Simulation summary

A La dopant on a Cd site (LaCd) in ordered Mg$_{0.75}$Cd$_{0.25}$Te (P-43m, cubic) (ordered phase of the alloy) was studied in r2SCAN+rVV10 (remark: this charge state isn't settled), where its La–Te nearest-neighbour bond length for charge 0 equals 3.20 angstrom and its displacement of La from the lattice site in charge state 0 equals 0.05 angstrom.